DFT results

copper titanium telluride (Cu4TiTe4) (#121), P substitutional on Te (P_Te), 1/16 substitution; PET-OMat-S (machine-learned potential); ΔE_sub 0.30 eV
La-Ru-Fe compound La2Ru3Fe (#166), Ba substitutional on La (Ba_La), 1/8 substitution; PBEsol; ΔE_sub 1.81 eV
A15 V3Pd, Ag substitutional on vanadium (Ag_V), 1/24 substitution; r2SCAN; ΔE_sub 1.06 eV
uranium chromium carbide (UCrC2) (#62), B substitutional on C (B_C) (6-fold site), 1/16 substitution; HSE06 (remark: doubtful: it includes the strain energy of another functional's geometry); ΔE_sub 0.86 eV
zirconium telluride (Zr5Te6) (#164), I substitutional on Te (I_Te) (site 1 of 3), 1/18 substitution; r2SCAN-L (remark: doubtful: it includes the strain energy of another functional's geometry); ΔE_sub 0.69 eV
Cu2ZnSiS2Te2 (Fmm2), Se substituting for S, 1 in 8; PET-OMat-S (machine-learned potential); ΔE_sub 0.17 eV
La-Pd-Al compound LaPd4Al (#65), Hf substitutional on La (Hf_La), 1/6 substitution; HSE06; ΔE_sub 2.05 eV
Cu2InAlS3Se (P1), Hg substituting for Cu (site 1 of 2), 1 in 8; vdW-DF-cx (remark: doubtful: it includes the strain energy of another functional's geometry); ΔE_sub 1.59 eV